rev-vdW-DF2 gives rhombohedral C<sub>5</sub>P<sub>4</sub> [No. 161] (remark: doubtful) a mean electron mass of 1.80 electron masses.
MVS gives anticotunnite lithium oxide a mean electron mass of 0.91 electron masses.
rVV10 gives Ne [Im-3m] (at 2 GPa) a mean electron mass of 0.73 electron masses. Measurements on Ne (solid, Fm-3m) at ambient pressure find an electron mass of 0.5 m_e (from Wannier series of methyl iodide impurity, impurity absorption spectra).
OFR2 gives monoclinic C<sub>8</sub>H<sub>10</sub> [No. 14] (at 3 GPa) a mean electron mass of 1.82 electron masses.